DFT results

SrMgSn (100) (space group Pnma), 16.2 Å thick layer by HSE06 -> CBM depth below vacuum 4.1 eV
ScZr₂In₃ (010) (space group Cmmm), 13.3 Å thick layer by r2SCAN -> work function 3.9 eV
K₂MgC₂O₆ (space group R-3m), neutral magnesium monovacancy (V_Mg), 44-atom simulation cell by HSE06 -> calculated max. energy gap near E_F 5.988 eV, calculated energy separation between the highest filled and lowest empty states 0.183 eV, total magnetic moment per cell 2 μ_B, largest on-site spin moment 0.094 μ_B
CuSn2 (space group Fm-3m), (111) surface, 11.1 Å film by BEEF-vdW (remark: doubtful: it includes the strain energy of another functional's geometry) -> surface energy 0.4 J/m²